ωB97M(2)//PBE0-D3(BJ) run on gas-phase reaction Se(OH) → Se + OH (remark: not checked against measurements) finished: ΔH_diss(298 K) of the bond = 279.2 kJ/mol
PBEsol + Landauer transport run on (111)-oriented CoSi2–N–CoSi2 sandwich with Si-terminated CaF2-structure leads and 11.4 interlayer atoms per nm², layers from bottom to top, close-packed rows in parallel, the two leads related by a twin (remark: the same calculation in r2SCAN missed its lab check on sharp joins of pure metals; an idealized interface; a lower structure may exist) finished: AR = 8.54 fΩ m², mean electron reflectivity = 87.7 %, specific Landauer conductance (per unit area) = 0.1027 ×10¹⁵ S/m²
RPBE//r²SCAN+rVV10 run on AlF3/α-AlF3(01-12) with one AlF3 unit added, ligand transfer F* + Si(CH3)4 → CH3* + SiF(CH3)3, which hands CH3 to the added Al atom (originally bonded to 5 F), cell area 1.92 nm² (remark: r2SCAN+rVV10 missed its lab check on barriers; a higher saddle may lie on the way; the barrier may be largely the molecule's release from another site) finished: reaction barrier with respect to the adsorbed reactant = 1.30 eV, energy of the TS referenced to the separated reactants = 1.47 eV, transition-state energy relative to the adsorbed products = 1.66 eV
RPBE run on Ru adatom on hcp Ru(10-10), most stable termination, unreconstructed (remark: not checked against measurements; may include the magnetism of the slab's underside; uses lower magnetic states in which it wasn't relaxed) finished: formation energy referenced to the bulk = 0.68 eV